Simulation summary

[LAK on r2SCAN geometries] Tl-doped Si₃Ge (P-4m2, 1.5×10²¹ cm⁻³, 12.5% of Ge sites substituted), non-SOC calculation, ordered alloy host at its undoped r2SCAN lattice constants, periodic neutral impurity array (remark: not checked against measurements): ΔE on doping of the lowest split VBM level = -0.780 eV, SW of the lowest VBM sublevel = 18 %, doping-induced shift of the second-lowest sublevel of the split valence band edge = 0.381 eV, spectral weight of the second-lowest sublevel of the split valence band edge = 79 %
[TASK on r2SCAN geometries] InAlP₂ (P-4m2) with 3.12% of the P sites occupied by Si (6.8×10²⁰ cm⁻³), non-SOC calculation, ordered alloy host at its undoped r2SCAN lattice constants, periodic neutral impurity array (remark: not checked against measurements; its carriers are neither clearly free nor bound; the valence band edge is ill-defined): doping-induced shift of the lowest level of the split valence band edge (minority spin) = -0.262 eV, spectral weight of the lowest VBM-derived level (minority spin) = 23 %, ΔE on doping, 2nd-lowest split VBM level (minority spin) = 0.123 eV, spectral weight of the second-lowest VBM-derived level (minority spin) = 46 %, doping shift of the third-lowest component of the split valence band edge, minority spin = 0.488 eV, spectral weight of the third-lowest level into which the valence band edge splits, minority spin = 26 %
[HSE06 on r2SCAN geometries] Zn2SnO4 (P4122) with Mo on 12.5% of the Sn sites (1.5×10²¹ cm⁻³), periodic array of neutral dopants, at the undoped r2SCAN lattice, no spin-orbit coupling (remark: not checked against measurements): ΔE on doping, lowest split VBM level (majority spin) = -0.092 eV, spectral weight w of the lowest-lying sublevel of the majority-spin valence-band edge = 19 %, doping-induced valence-band-edge shift ΔEv for the second-lowest split component (majority spin) = 0.002 eV, 2nd-lowest Ev sublevel spectral weight (majority spin) = 77 %
[r2SCAN] F-43m BAs host with cadmium incorporated at 1.56% of the boron lattice positions (5.7×10²⁰ cm⁻³), neutral dopants arranged periodically, fixed undoped r2SCAN cell, without spin-orbit interaction (remark: not checked against measurements; its carriers are neither clearly free nor bound; the valence band edge is ill-defined): ΔE on doping of the lowest split VBM level = -0.440 eV, SW of the lowest VBM sublevel = 33 %, doping-induced shift of the second-lowest sublevel of the split valence band edge = 0.276 eV, spectral weight of the second-lowest sublevel of the split valence band edge = 64 %
[r2SCAN] ZnO:Bi (P6₃mc) with [Bi] = 5.9×10²⁰ cm⁻³ (1.39% of Zn sites), neutral dopants arranged periodically, fixed undoped r2SCAN cell, without spin-orbit interaction (remark: not checked against measurements): ΔE on doping of the lowest split VBM level = -0.256 eV, SW of the lowest VBM sublevel = 12 %, doping-induced shift of the second-lowest sublevel of the split valence band edge = 0.028 eV, spectral weight of the second-lowest sublevel of the split valence band edge = 84 %
[LAK on r2SCAN geometries] I_Se-doped wurtzite CdSe (P63mc, 1.39% of Se sites, 2.4×10²⁰ cm⁻³), neutral dopant repeated periodically, cell clamped at the dopant-free r2SCAN+rVV10 lattice, SO coupling ignored (remark: not checked against measurements): ΔE on doping of the lowest split VBM level = -0.243 eV, SW of the lowest VBM sublevel = 8 %, doping-induced shift of the second-lowest sublevel of the split valence band edge = 0.001 eV, spectral weight of the second-lowest sublevel of the split valence band edge = 91 %
[r2SCAN] crystalline Si₃Ge (P-4m2) with 7.5×10²⁰ cm⁻³ of Tl impurities at 2.08% Si-site occupancy, chemically ordered alloy, supercell of neutral dopants, mm2 dopant site with 2 Si and 2 Ge nearest neighbors, lattice constants from undoped r2SCAN, SOC not included (remark: not checked against measurements; another form is close in energy, and other methods may prefer it): ΔE on doping of the lowest split VBM level = -0.744 eV, SW of the lowest VBM sublevel = 7 %, doping-induced shift of the second-lowest sublevel of the split valence band edge = 0.147 eV, spectral weight of the second-lowest sublevel of the split valence band edge = 44 %, doping-induced shift of the third-lowest level into which the valence band edge splits = 0.219 eV, spectral weight of the third-lowest split valence-band-edge level = 41 %
[HSE06 on r2SCAN geometries] F-43m AlP host with germanium incorporated at 3.12% of the phosphorus lattice positions (7.6×10²⁰ cm⁻³), without spin-orbit coupling, r2SCAN cell size and shape kept as before doping, periodically spaced neutral dopants, local point group -43m (remark: not checked against measurements; another form is close in energy, and other methods may prefer it; its carriers are neither clearly free nor bound; the valence band edge is ill-defined): doping-induced shift of the lowest level of the split valence band edge (minority spin) = -0.229 eV, spectral weight of the lowest VBM-derived level (minority spin) = 54 %, ΔE on doping, 2nd-lowest split VBM level (minority spin) = 0.531 eV, spectral weight of the second-lowest VBM-derived level (minority spin) = 45 %